DFT results

Within r²SCAN+rVV10, the polar Pca2₁ phase of Hf0.5Zr0.5O2 with 12.5 cat.% Yb and compensating vacancies on 3.12% of O sites (unstressed, disorder represented by a single Hf14Zr14Yb4O62 quasirandom cell) is found to have a ⟨Z*⟩ of Yb of 3.88 e, a ⟨Z*⟩ of Hf of 5.16 e, a ⟨Z*⟩ of Zr of 5.28 e and a ⟨Z*⟩ of O of -2.61 e.